At the MACE-MPA-0 (machine-learned potential) level, DyNi2Pb (space group No. 225) shows a volume per atom of 17.9 Å³ per atom.
At the LDA level, VTi3S4Te4 (space group No. 156) (remark: doubtful: it includes the strain energy of another functional's geometry) shows a formation energy of -1.02 eV/atom.